We ran DFT-r2SCAN on a Zn atom (bonded to 3 O at 1.91 to 1.95 Å) in amorphous oxide of In and Zn in the atomic ratio 1:3 (sample 3, generated by quenching, no defect introduced) (remark: such values missed their lab check; a learned potential made the glass) and found that its nuclear quadrupole coupling constant C_Q of ⁶⁷Zn is 45.5 MHz and its electric-field-gradient (EFG) asymmetry η is 0.23.

We ran DFT-r2SCAN on Cᵢ migration in TaN in P6̄m2 (at rest C takes a site of N and pushes that atom out, at the highest saddle for diffusion within the (001) plane, C next to 3 N and 6 Ta) and found that its nearest C–N separation is 1.87 Å, its nearest C–Ta separation is 2.08 Å, its distance between the C atom and the closest N site of the perfect lattice is 1.57 Å and its site-to-site distance d for the C jump is 1.73 Å.

We ran rev-vdW-DF2 on Nb_Mo in free-standing monolayer 2H-MoS₂ under 2% biaxial tensile strain (remark: such values missed their lab check) and found that its (+1/0) defect level above the top of the valence band is -0.28 eV, its (+1/0) defect level below the bottom of the conduction band is 1.59 eV, its vacuum-aligned ε(+1/0) is -6.33 eV, its (0/-1) defect level above the top of the valence band is 0.47 eV, its (0/-1) defect level below the bottom of the conduction band is 0.84 eV and its vacuum-aligned ε(0/-1) is -5.58 eV.

When wurtzite GaN with Sc on 16.7% of the cation sites, with the dopants filling whole columns along c (stress-free, Ga40Sc8N48 cell, uniform polarization reversal through the layered hexagonal structure) is calculated with r2SCAN+rVV10, the c-axis spontaneous polarization, half the polarization change on switching is 125.4 μC/cm², the mean displacement of the anion sublattice relative to the cation sublattice is 1.233 Å and the path-averaged effective charge of an anion is -2.99 e.

When NO(ads) on bare monoclinic-phase HfO₂(1̄11) (associative (non-dissociative) adsorption at 0.76 nm⁻²) is calculated with RPBE-D3//r2SCAN+rVV10 (remark: not checked against measurements), the adsorption energy E_ads (negative = exothermic) is -0.37 eV.

We ran transition-state theory on rev-vdW-DF2//r2SCAN+rVV10 on the reaction SiH2Cl2(g) → SiHCl2* + H* (dissociative adsorption) at the two atoms of the upper terrace's last dimer (bare Si and bare Si) on clean Si(001)-2×1 with rebonded SB steps (4.73 nm² cell) (remark: r2SCAN+rVV10 missed its lab check on barriers; the steps were kept buckled, though a level form with spins is lower in some methods) and found that its log10 of the rate in s⁻¹ per unoccupied site for gas-phase reactant at 1 Torr crossing the barrier at 400 °C is 1.4, its log10 of the rate in s⁻¹ per unoccupied site for gas-phase reactant at 1 Torr crossing the barrier at 600 °C is 1.4, its log10 of the rate in s⁻¹ per unoccupied site for gas-phase reactant at 1 Torr crossing the barrier at 800 °C is 1.5, its log10 of the rate in s⁻¹ per unoccupied site for gas-phase reactant at 1 Torr crossing the barrier at 1000 °C is 1.6, its lg(k/s⁻¹), adsorbed state → TS, at 400 °C is 8.8 and its lg(k/s⁻¹), adsorbed state → TS, at 600 °C is 9.5.

We ran HISS + transition-state theory with a kT/h prefactor on a germanium dangling bond back-bonded to three oxygen atoms near the interface of GeO₂ with Ge(001) (3.7 Å into the amorphous GeO2 from interface 2, total charge 0, reaction: Ge-H + H2O → Ge-OH + H2) (remark: one path at one site in one model; the products have a lower arrangement; not checked against measurements) and found that its base-10 logarithm of the reverse rate constant (s⁻¹) including zero-point energy at 125 °C is -9.8 and its base-10 logarithm of the reverse rate constant (s⁻¹) including zero-point energy at 400 °C is -0.3.

We ran r2SCAN+rVV10//rev-vdW-DF2 on the reaction CH3N(CH2)CH3* → CH3N(CH2)CH2* + H* on Mo(110) (remark: the same calculation in rev-vdW-DF2 missed its lab check) and found that its forward activation barrier from the adsorbed reactant is 0.65 eV.